Calculated properties

r2SCAN+rVV10 gives a C atom (in C3H9Si; bonded to 3 H and Si; one of 3 alike) of reacted SiMe3(OH) (split into C3H9Si (on Si) and OH (on Si)) on pristine p(2×2)-reconstructed Si(100) with buckled dimers (coverage 0.85 per nm²) (remark: other products may be lower) a carbon–hydrogen bond length of 1.09 Å, a carbon–silicon bond length of 1.87 Å and a height z (z = 0 at the top heavy atom of the adsorbate-free surface) of 2.8 Å.
r2SCAN+rVV10 predicts that a C atom (in C10H14IrO4; bonded to H and 2 C; C-C 1.40 Å) of the adsorbed product of the step O-H* + Ir(acac)3 → O-Ir(acac)2* + Hacac on hydroxylated α-Al2O3(0001), with 15.3 bridging OH per nm² (coverage 0.73 per nm²) (remark: the product may have lower forms) has a carbon–hydrogen bond length of 1.08 Å and a height z (z = 0 at the top heavy atom of the adsorbate-free surface) of 3.2 Å.
r2SCAN+rVV10 gives a C atom (in C4H11O2Si; bonded to 3 H and C) of the adsorbed product of the step O-Si(nPr)(OMe)2* + H2O → O-Si(nPr)(OH)(OMe)* + MeOH (earlier: Si(nPr)(OMe)3 binds at O-H and loses OMe as MeOH) on amorphous SiO2 with 4.1 OH per nm² (coverage 0.69 per nm²) (remark: one small patch, and a learned potential made the glass; the surface is metastable, as it has a lower form; the product may have lower forms) a carbon–hydrogen bond length of 1.09 Å, a d_C-C of 1.52 Å and a height z (z = 0 at the top heavy atom of the adsorbate-free surface) of -0.6 Å.
r2SCAN+rVV10 predicts that a C atom (in CHOS; bonded to H, O and S) of reacted COS (turned into CHOS (with H from the slab, on Ru)) on H-covered Ru(0001) (θ = 1 ML, fcc sites) (coverage 0.99 per nm²) (remark: other products may be lower) has a carbon–hydrogen bond length of 1.11 Å, a carbon–oxygen bond length of 1.18 Å, a carbon–sulfur bond length of 1.88 Å and a height z (z = 0 at the top heavy atom of the adsorbate-free surface) of 3.1 Å.
r2SCAN+rVV10 gives a C atom (bonded to 3 H and S) of intact adsorbed MeSH on Ir(111)-(2×2) with 0.25 ML of O in fcc sites (coverage 0.98 per nm²) a carbon–hydrogen bond length of 1.09 Å, a carbon–sulfur bond length of 1.81 Å and a height z (z = 0 at the top heavy atom of the adsorbate-free surface) of 2.0 Å.
r2SCAN+rVV10 predicts that a C atom (in C3H7Cl2Si; bonded to 3 H and C) of reacted Si(nPr)Cl3 (split into C3H7Cl2Si (on Hf and O) and Cl (on Hf)) on hydroxylated monoclinic HfO2(-111) surface (2.3 terminal OH/nm², 2.3 bridging OH/nm²) (coverage 0.76 per nm²) (remark: other products may be lower) has a carbon–hydrogen bond length of 1.09 Å, a d_C-C of 1.52 Å and a height z (z = 0 at the top heavy atom of the adsorbate-free surface) of 3.4 Å.
r2SCAN+rVV10 predicts that a C atom (bonded to H and 2 C; the 3rd highest in binding energy of 3 such; one of 6 alike) of gaseous triphenylbismuth (BiPh3) (isolated molecule) has a carbon–hydrogen bond length of 1.08 Å and a d_C-C of 1.39 Å.
r2SCAN+rVV10 gives a C atom (bonded to H and 2 C; C-C 1.39 Å; the higher in binding energy of 2 such; one of 2 alike) of gaseous aniline (isolated molecule) a carbon–hydrogen bond length of 1.08 Å.
r2SCAN+rVV10 gives a C atom (bonded to 3 H and S; one of 2 alike) of gaseous dimethyl sulfide (Me2S) (isolated molecule) a carbon–hydrogen bond length of 1.09 Å and a carbon–sulfur bond length of 1.80 Å.
r2SCAN+rVV10 predicts that a C atom (bonded to H and 2 O) of gaseous formic acid (HCOOH) (isolated molecule) has a carbon–hydrogen bond length of 1.10 Å, a min. C-O bond distance of 1.20 Å and a maximum bond distance r_max(C–O) of 1.34 Å.
r2SCAN+rVV10 predicts that a C atom (in C3H5O2; bonded to 3 H and C) of reacted EtCOOH (split into C3H5O2 (on Ti) and H (on Ti)) on clean TiN(100) surface (coverage 0.86 per nm²) (remark: other products may be lower) has a carbon–hydrogen bond length of 1.09 Å, a d_C-C of 1.52 Å and a height z (z = 0 at the top heavy atom of the adsorbate-free surface) of 4.7 Å.
r2SCAN+rVV10 predicts that a C atom (in C6H13S; bonded to 2 H, C and S) of reacted HexSH (split into C6H13S (on Mo) and H (on Mo)) on Mo(110) with one threefold-site O atom per two top-layer Mo atoms (2×1 periodicity) (coverage 0.89 per nm²) (remark: other products may be lower) has a carbon–hydrogen bond length of 1.09 Å, a d_C-C of 1.52 Å, a carbon–sulfur bond length of 1.85 Å and a height z (z = 0 at the top heavy atom of the adsorbate-free surface) of 2.4 Å.
r2SCAN+rVV10 gives a C atom (in C2H6Al; bonded to 3 H and Al) of the adsorbed product of the step AlMe3 → AlMe2* + Me* on bare W(110) (coverage 0.88 per nm²) (remark: the product may have lower forms) a carbon–hydrogen bond length of 1.09 Å, a carbon–aluminum bond length of 1.96 Å and a height z (z = 0 at the top heavy atom of the adsorbate-free surface) of 3.9 Å.
r2SCAN+rVV10 gives a C atom (bonded to 3 H and C) of gaseous 1-dimethylamino-2-propanol (Hdmap) (isolated molecule) a carbon–hydrogen bond length of 1.09 Å and a d_C-C of 1.51 Å.
r2SCAN+rVV10 predicts that a C atom (bonded to 3 H and C; one of 2 alike) of intact adsorbed SiH3(NEt2) on bare NiAl(110) (coverage 1.08 per nm²) has a carbon–hydrogen bond length of 1.09 Å, a d_C-C of 1.52 Å and a height z (z = 0 at the top heavy atom of the adsorbate-free surface) of 3.4 Å.